DFT results

PBEsol run on MnRhGe in P-62m, -3% uniaxial strain along [1-100] finished: cell length a = 6.345 Å, cell parameter along the c axis = 3.616 Å, ρ = 8.945 g/cm3, ⟨d_NN⟩ = 2.480 Å, shortest Rh–X distance (X in the first shell) = 2.404 Å, first-shell Rh bond distance (max.) = 2.452 Å [measured: unstrained MnRhGe (C22 type, P-62m): a = 6.55, c = 3.56 Å]
PBE run on SnGeSi2O8 in Pm, +2% biaxial strain parallel to (010), zero out-of-plane strain finished: elastic strain energy = 10.07 meV atom⁻¹, average in-plane stress (σ_xx + σ_yy)/2 (tensile > 0) = 8.241 GPa
LDA (VWN) run on Hf (hafnium) in P6/mmm finished: calculated E_gap = 0.00 eV [measured: Hf (hcp, P63/mmc): band gap 0 eV (a metal, no gap)]
HSE06 run on PtS2 (platinum disulfide), two-dimensional structure, lattice fixed to that of PtSe2 finished: calculated direct gap E_g,dir = 2.233 eV
LDA run on GaInSc2O6 in P-3m1 finished: E_form = -2.84 eV per atom
vdW-DF-cx run on HfZrBi2Br2, sheet (remark: doubtful: it includes the strain energy of another functional's geometry) finished: E_form = -0.62 eV per atom
PBE run on VTa3S10 in P4mm, P = 2 GPa finished: calculated E_gap = 0.00 eV
r2SCAN run on TiV2HfSi8 in Cm finished: ρ = 5.446 g/cm3, ⟨d_NN⟩ = 2.471 Å, cell length a = 13.55 Å, cell length b = 3.507 Å, cell parameter along the c axis = 7.097 Å, lattice angle β of the conventional cell = 90.00 deg
PBE run on WHfN2 in P4/mmm finished: cell volume per atom = 10.9 Å3/atom
PBEsol run on Zn3S2Se in P3m1 finished: softest optical mode frequency at q = 0 (negative if unstable) = 57.05 cm⁻¹, average high-frequency dielectric constant = 6.505, n_avg (long-wavelength limit, mean over directions) = 2.550
MACE-MPA-0 (machine-learned potential) run on MnPtPd2Ni4 in Pmmm finished: E_form = -0.07 eV per atom
PET-OMat-S+D3(BJ) (machine-learned potential) run on ZnHg2Te3 in C2 (remark: without LO-TO splitting) finished: highest phonon wavenumber at q = 0 (without LO–TO splitting) = 199 cm⁻¹